Simulation summary

rev-vdW-DF2 predicts that the cyclo-CH2CH2CH2CH2CH2CH2CH2CH adsorption structure on Ir(100) has a net Bader charge on the adsorbate of 0.05 e, a work function change on adsorption (one adsorbate per 1.19 nm²) of -0.92 eV and a highest harmonic wavenumber of the adsorbate of 2968 cm-1.